According to PBEsol+DMFT, MnPd$_2$ (C2/m, monoclinic) (remark: not the ground state) has a theoretical band gap of 0.0 eV.
At the HSE06 level, ordered Mg$_{0.75}$Zn$_{0.25}$O (P$\bar{6}$m2, hexagonal) (under 1.5 GPa) shows a theoretical band gap of 4.2 eV.